First-principles data

PET-MAD-S 1.6 (machine-learned potential) run on WN (space group P63mc), (10-10) surface, 7.5 Å film finished: surface energy = 1.31 J/m^2